DFT results

With r²SCAN, we obtain for an O atom (bonded to 4 Zn; 2.07 Å from the defect) at an O vacancy holding two H (charge +2; as one H on metal and a hydroxyl; the missing O was bonded to 4 Zn; nearest metals Zn at 2.1 Å, Zn at 2.2 Å, Zn at 2.3 Å, Zn at 2.8 Å and Zn at 3.7 Å) in amorphous gallium zinc oxide with an atomic Ga:Zn ratio of 1:5 (remark: such values missed their lab check; a learned potential made the glass) a ¹⁷O quadrupolar coupling constant C_Q of -3.48 MHz and a ηQ of 0.45.
With transition-state theory on HSE06-D3(BJ)//r2SCAN+rVV10, we obtain for the reaction [C4H9O3P]H* + Hf(NMe2)4 → [C4H9O3P]Hf(NMe2)3* + HNMe2 (Hf(NMe2)4 = tetrakis(dimethylamido)hafnium) at a full inhibitor layer of butylphosphonic acid (bound by BuPO3H2 + OH* → PC4H10O3* + H2O; 5.6 per nm²), less one molecule per cell, on model native oxide of Cu: Cu₂O(100), bridging OH coverage 5.6 per nm² (surface cell area 1.43 nm², p = 10 Pa) (remark: not checked against measurements; a higher saddle may lie on the way; a surface atom is drawn up, over an unknown barrier; from a constrained structure, not a true saddle; includes a rearrangement of the surface; its electronic state is in doubt; other bonds change too; the reference layer relaxed to a lower form; the top may be a constrained point on the way into the layer; with estimated vibrations) a common logarithm of the rate coefficient for the reverse process (per second) at 250 °C of 2.2.
With r²SCAN, we obtain for polar o-Hf₀.₅Zr₀.₅O₂ with 3.12% of the cations replaced by Ca and 1.56% of the O sites left vacant as compensation ((111) film, +1% biaxial strain, Zr₁₆Hf₁₅CaO₆₃ SQS cell, single domain, axis 1 = long axis, axis 3 ∥ P (fluorite reference)) (remark: not checked against measurements) an elastic constant C11 of 320 GPa, an elastic constant C22 of 379 GPa, an elastic constant C33 of 380 GPa, an elastic constant C23 of 122 GPa, an elastic constant C13 of 94 GPa and an elastic constant C12 of 122 GPa.
With HSE06, we obtain for carbon replacing oxygen in monoclinic hafnia [P2₁/c, no. 14] (3-fold Hf-coordinated O site, mean distance 2.08 Å, total magnetic moment 0 μB for q = +6 and 1 μB for q = +5) (remark: it has rearranged away from the named sites; one charge is never the lowest (negative U); an unsure charge correction; such values missed their lab check) an emission FWHM at 0 K for electron capture in charge state +6 of 0.46 eV.
Calculations on the gas-phase ion-pair formation e⁻ + SeMe(CF3) → SeMe⁺ + CF3⁻ + e⁻ with PBE0-D3(BJ)//ωB97X-D3(BJ) (remark: not checked against measurements) yield a thermodynamic threshold energy at 0 K of 9.96 eV.
With HSE06, we obtain for the complex formed by substitutional boron and substitutional zinc in diamond cubic silicon [Fd3̄m, no. 227] (total magnetization (μB): 1 for q = 0, 0 for q = -1) (remark: the spin is unsure; the carrier changes its orbital on the way; from an extrapolated curve; such barriers missed their lab check, and real ones can be far lower) a classical barrier to electron trapping by the defect in charge state 0, from configuration-coordinate curves of 0.84 eV, a Marcus electron-capture barrier, q = 0 of 1.17 eV and a Marcus hole-capture barrier, q = -1 of 0.02 eV.
With r2SCAN-D4//PBE0-D3(BJ), we obtain for the gas-phase reaction TiCp2Me2 + SiH4 → TiCp2HMe + SiH3Me (remark: not checked against measurements) a ΔH_298K for the reaction of -28.0 kJ/mol.
With LAK + Landauer transport, we obtain for the Σ3 (112) symmetric tilt grain boundary about the [11̄0] axis in CsCl-type RuAl, with an interstitial O (segregant areal density 1.15 nm^-2) (remark: the same calculation in r2SCAN missed its lab check on pure metals' clean boundaries) an added area-specific resistance vs. the undoped boundary of 0.131 fΩ m², an areal resistance of 0.829 fΩ m², a mean reflection coefficient for electrons of 53.0 % and a Landauer G/A of 0.6400 ×10¹⁵ S/m².
Calculations on the Cl_O defect in a-In-Ga-Zn-O with a cation ratio of In:Ga:Zn = 1:3:2 (EF at CBM, vs. ½Cl₂ and ½O₂, original O-site coordination: 1 Ga (1.89 Å) + 3 Zn (1.99, 1.99, 2.00 Å)) with r²SCAN (remark: a learned potential made the glass; not checked against measurements; one site in one model; in a larger cell the conduction band may take its electrons; the ion has left its site, so it's more like an interstitial near a neutral vacancy; includes a lasting rearrangement of the glass) yield a defect formation energy, q = -1 of 3.52 eV.
Calculations on hafnium replacing aluminum in theta-aluminum oxide (lowest formation energy configuration for each q) with r²SCAN (remark: not checked against measurements) yield a lowest eigenvalue of the elastic dipole tensor in charge state -1, with the Fermi level at the VBM (positive for lattice expansion) of 11.9 eV, an intermediate principal value of the elastic dipole tensor (positive = expansive) for charge state -1, Fermi level at the VBM of 17.3 eV and a maximum principal elastic dipole, charge -1, EF − E_VBM = 0 (positive for expansion) of 19.2 eV.
Calculations on scandium replacing silicon in alpha-quartz silica (charge 0, spin 1/2, about C1 symmetry, nucleus: Sc with 4 O at 1.89 to 2.11 Å, part of the defect, 2.11 Å from the atom with the most spin) with HSE06 (remark: not checked against measurements; HSE06, which gave the structure, may spread the hole too far) yield a nuclear quadrupole coupling constant of ⁴⁵Sc of -45.1 MHz and a quadrupolar asymmetry parameter ηQ of 0.15.
With HSE06, we obtain for substitutional N on the O site in the TiN(001)/m-ZrO₂(010)/TiN(001) MIM stack, O-rich by 5.5 per nm² (0.7 angstrom from the electrode's outer atomic plane at interface no. 1, bonding partners 1 Ti and 2 Zr, 9.2×10¹³ per square centimetre) (remark: one site in one model; the defect moves or rebonds away from this site; includes another atom's leaving its site; includes a wider rearrangement of the stack; only its sign was checked against measurements) a change in electron barrier height, ΔΦB,n (positive = higher EWF) of 0.03 eV.
Calculations on an In atom (bonded to 5 O; 2.77 Å from the defect) at interstitial H (charge +1; as a hydroxyl; nearest metals Zn at 2.2 Å, Zn at 2.5 Å, In at 2.6 Å, In at 2.8 Å and In at 2.8 Å) in a-InGaZnO (In:Ga:Zn = 1:1:2) with r²SCAN (remark: not checked against measurements; a learned potential made the glass; without the cell's charged background, about 0.2 eV higher per unit of positive charge; with the core hole its sign may differ) yield a ΔEB(In 1s, initial state) with respect to the pristine-film In average of -0.24 eV and an initial-state In 1s core-level binding energy shift relative to the same atom in the defect-free structure of 0.28 eV.
With HSE06 on r2SCAN geometries, we obtain for an O atom (bonded to 1 In, 1 Ga and 1 Zn at 1.79 to 2.11 Å) in amorphous InGaZnO4 of low density (5.24 g/cm³) (defect-free, quenched sample 7) (remark: such values missed their lab check; a learned potential made the glass) a ¹⁷O quadrupolar coupling constant C_Q of 5.79 MHz.
Calculations on the reaction Al(CH3)3(g) → Al(CH3)2* + CH3* (dissociative adsorption) at two neighbouring atoms of a step's edge (bare C and bare C) on 4H-SiC(0001) with bilayer-height steps and H termination away from the reaction site (surface cell area 2.62 nm²) with r2SCAN+rVV10 (remark: its electronic state is in doubt) yield a TS distance between the Al and C atoms that become bonded of 3.57 Å, a d(C–C) at the TS (bond formed) of 2.40 Å, a TS bond length of the Al–C bond that is cleaved of 2.05 Å and a lower bound on ν‡ (imaginary mode, absolute value) of 671 cm⁻¹.
Calculations on the surface reaction NHNH_ads → NHN_ads + H_ads on single-crystal Ru(101̄5) with harmonic transition-state theory on rev-vdW-DF2 (remark: this method missed its lab check on barriers) yield a log10 of the forward rate constant in s⁻¹ at 200 °C of 4.9, a log10 of the forward rate constant in s⁻¹ at 300 °C of 6.4, a log10 of the forward rate constant in s⁻¹ at 400 °C of 7.5, a 300 °C reverse rate constant per site at unit coverages, log10(k/s⁻¹) of 0.6 and a reactive sticking coefficient at 300 °C (log10) of 0.0.
With r2SCAN+rVV10 with HSE06 band edges, we obtain for an interstitial nitrogen atom in sphalerite zinc telluride (remark: a lower state may be missing; spin-orbit coupling matters here, and is left out; a charge may not be stable) an E(-/3-) - E_VBM of 2.06 eV and an E_CBM - E(-/3-) of 0.26 eV.
With r2SCAN-D4/SMD//B3LYP-D4 with no outer waters, we obtain for the aqueous conversion of [TaCl2(OH)4]⁻ (octahedral, singlet) to [TaOCl2(OH)2(H2O)]⁻ (octahedral, singlet) (reaction balanced with liquid water) (remark: not checked against measurements) a standard ΔG at 25 °C of 8.0 kJ/mol.
Calculations on the gas-phase ion-pair formation e⁻ + RuMeCl2 → RuCl2⁻ + CH3⁺ + e⁻ with ωB97M-V//ωB97X-D3(BJ) (remark: not checked against measurements) yield a thermodynamic threshold energy at 0 K of 8.84 eV.
With LAK + defect scattering theory, we obtain for off-center O on the Si site in vanadium disilicide (VSi₂) [P6₂22, no. 180] (remark: not checked against measurements; only the initial slope, as a whole at.% may add far less) a Δρ0,avg/c in the dilute limit of 74.2 μΩ cm per at.%.
With PBEsol ΔSCF on r2SCAN+rVV10 geometries, we obtain for a surface O atom (bonded to Ti, and to In of the adsorbate; accepting an H bond from O; 0.1 Å below the adsorbate-free surface's top heavy atom) beside the adsorbed product of the step O-H* + InMe3 → O-InMe2* + CH4 on hydroxylated (001) face of anatase-phase TiO₂ bearing 4.7 terminal OH groups per square nanometer (surface coverage 0.78 nm⁻²) (remark: its lab check passed, but had no case like this; the real surface's full reconstruction is left out; the product may have lower forms) an O 1s core-level binding energy (CLBE, from the surface's pre-adsorption vacuum level, aligned to one measured peak) of 535.49 eV and an O 1s chemical shift referenced to the substrate's own O 1s line of -0.19 eV.
Calculations on an O atom (bonded to 3 In and 1 Zn; 2.57 Å from the defect) at interstitial H (charge +1; as a hydroxyl; nearest metals Zn at 2.5 Å, Zn at 2.5 Å, In at 2.7 Å, In at 2.9 Å and Zn at 3.1 Å) in amorphous indium zinc oxide with an atomic In:Zn ratio of 1:2 with r²SCAN (remark: not checked against measurements; a learned potential made the glass; includes a lasting rearrangement of the glass; without the cell's charged background, about 0.2 eV higher per unit of positive charge; with the core hole its sign may differ) yield a ΔEB(O 1s, initial state) with respect to the pristine-film O average of 0.07 eV and an initial-state O 1s core-level binding energy shift relative to the same atom in the defect-free structure of -0.04 eV.
With rev-vdW-DF2 with spin-orbit coupling, we obtain for a 4-layer stack of InSe in AbbA BccB CaaC AbbA stacking (site order bottom to top, uppercase = anion, symmetric double-gate doping, Tel = 300 K, fixed ions) (remark: not checked against measurements) a carrier fraction in layer 1 (counted from the bottom) at 0.3×10¹³ cm⁻² electron doping of 0.22, a carrier fraction in layer 2 (counted from the bottom) at 0.3×10¹³ cm⁻² electron doping of 0.26, a carrier fraction in layer 3 (counted from the bottom) at 0.3×10¹³ cm⁻² electron doping of 0.27, a carrier fraction in layer 4 (counted from the bottom) at 0.3×10¹³ cm⁻² electron doping of 0.25, a carrier fraction in layer 1 (counted from the bottom) at 1×10¹³ cm⁻² electron doping of 0.22 and a carrier fraction in layer 2 (counted from the bottom) at 1×10¹³ cm⁻² electron doping of 0.26.
Calculations on S at the Cu(111)/3C-SiC(111) coincidence interface with Si-terminated SiC (one impurity atom per 0.72 nm², near-coincidence match of 13:9 surface cells, in-plane rotation 13.9°, misfit accommodated by straining SiC -1.4% and -1.4%) with r²SCAN (remark: not checked against measurements; an idealized interface, with no sites tried inside the SiC) yield an E_seg,min (from a bulk Cu substitutional site, negative if bound) of -1.38 eV.
Calculations on an Ba-atom interstitial in amorphous SiCN:H film material with hydrogen concentration of 39 at.% (charge +2 e, most stable site in each amorphous cell, cell-averaged) with r²SCAN (remark: the glass is a bond-switching model) yield a net atomic charge of Ba from Bader analysis of 1.61 e and a N↑ − N↓ of 0 Bohr magnetons.
With HSE06-D3(BJ)//r2SCAN+rVV10, we obtain for the reaction SiH4(g) + Cl* → H* + SiH3Cl(g) (exchange with a surface group; the two bonds swap partners) at a surface Ge atom next to Si on chlorine-terminated Si(001)-2×1 surface (surface cell area 2.36 nm²) (remark: not checked against measurements; includes a rearrangement after desorption; other bonds change too) a maximum uphill energy along the full pathway through desorption, from any state to any later one of 1.34 eV.
With r2SCAN+rVV10+SOC, we obtain for N_S in free-standing monolayer 2H-MoS₂ (remark: such values missed their lab check) an E(+/0) - E_VBM of -0.13 eV, an E_CBM - E(+/0) of 1.86 eV, a (+1/0) charge transition level relative to the vacuum level of -6.26 eV, an E(0/-) - E_VBM of 0.89 eV, an E_CBM - E(0/-) of 0.84 eV and a (0/-1) charge transition level relative to the vacuum level of -5.23 eV.
Calculations on the reaction SiCl(CH3)3* → Si(CH3)3* + Cl* on Ni(111) with rev-vdW-DF2 (remark: this method missed its lab check) yield a transition-state energy relative to the adsorbed reactant of 0.68 eV and an apparent activation energy relative to the gas-phase reactant of 0.11 eV.
With ωB97M-V/SMD//B3LYP-D4, we obtain for the Si-O bond-breaking step in wet etching of a silylated oxide or low-k film by aqueous H₂PO₄⁻ (cluster model Si(CH₃)₃-OSi(OH)₃) (3 additional explicit water molecules, 1 M etchant, direct pathway without adduct formation) (remark: this method missed its lab check) a free energy of the pre-reaction complex with respect to the isolated reactants at 25 °C of 4.6 kJ/mol, a Gibbs energy of the transition state relative to the separated reactants (Si-O forms and Si-O breaks, 25 °C) of 113.7 kJ/mol and a relative Gibbs energy of the post-reaction complex (25 °C, separated reactants as zero) of 9.8 kJ/mol.
With HSE06, we obtain for near-interfacial V_O defect with one S atom added, a-HfO₂ on a-InGa₃Zn₂O₈ (0.7 Å deep in a-InGa₃Zn₂O₈, measured from interface 1) (remark: one site in one model; a nearby site is lower; a lower state of another sort isn't counted; a lower structure may be missing; includes a wider rearrangement of the stack; not checked against measurements) an energy gain on capture of a free S atom (positive if bound) without change of the charge state +2 of 2.73 eV, a sulfur binding energy (positive when bound, relative to the free atom) for EF at the top of the valence band of amorphous InGa₃Zn₂O₈ of 7.56 eV, a sulfur binding energy (positive when bound, relative to the free atom) for a midgap Fermi level in amorphous InGa₃Zn₂O₈ of 4.70 eV and a dissociation energy for release of a free S atom, EF = E_CBM of a-InGa₃Zn₂O₈ of 3.78 eV.
With r2SCAN+rVV10//rev-vdW-DF2, we obtain for the dissociation of adsorbed AlH(CH₃)₂Cl into adsorbed AlH(CH₃)Cl and CH₃ on the Al-terminated Al₃Ta(110) surface (remark: this method puts whole depositions too far uphill) a ΔrE for separately adsorbed species of -0.40 eV.
Calculations on copper at the Σ3 (111) coherent twin boundary with a [11̄0] tilt axis in fcc rhodium (replacing Rh, 5.33 solute atoms per nm²) with r2SCAN + Landauer transport (remark: this method missed its lab check on pure metals' clean boundaries; may not be converged) yield an added area-specific resistance vs. the undoped boundary of 0.253 fΩ m², an areal resistance of 0.327 fΩ m², a mean reflection coefficient for electrons of 42.0 % and a Landauer G/A of 1.284 ×10¹⁵ S/m².